1. BrCa2P [R-3m]: r2SCAN+rVV10 formation energy -1.81 eV per atom